| Crystal | Case | Functional | Remark | Result |
|---|---|---|---|---|
| hydrogen interstitial near the interface between orthorhombic HfO2(100) and amorphous SiO2 | 4.0 Å inside o-HfO2 from interface #2, 1 O neighbours at charge +1, 3 Hf neighbours at charge -1 | HSE | one site in one model; a metastable level; the H stays a proton, with its electrons on the stack's own atoms; this method missed its lab check | Fermi energy, from the orthorhombic HfO2 VBM, at which charge states +1 and 0 are equally stable 5.22 eV; adiabatic (+1/0) trap level below the orthorhombic HfO2 conduction band 0.81 eV; Fermi level above the amorphous SiO2 VBM at which charge states +1 and 0 have equal formation energy 5.62 eV; trap level (+1/0) below E_C of a-SiO2 1.85 eV; Fermi energy, from the orthorhombic HfO2 VBM, at which charge states 0 and -1 are equally stable 2.76 eV; adiabatic (0/-1) trap level below the orthorhombic HfO2 conduction band 3.27 eV |
| O vacancy near the o-HfO2(100)/a-Al2O3 interface | 1.9 Å from interface 2 in a-Al2O3, coordinated by 3 Al | r²SCAN | one site in one model; not converged with the cell's size; a lower structure may be missing; the same calculation in HSE06 missed its lab check | Fermi energy, from the orthorhombic HfO2 VBM, at which charge states +2 and 0 are equally stable 2.94 eV |